compound	space group	system	theory	lattice constant a [Å]	lattice constant c [Å]	mean distance from the doped site to its 16 nearest neighbours [Å]	change in volume per atom [%]
CaRu2P2	I4/mmm	Mg substituting for Ca, 1 in 5	DFT (r2SCAN)	4.044	9.643	3.118	-2.195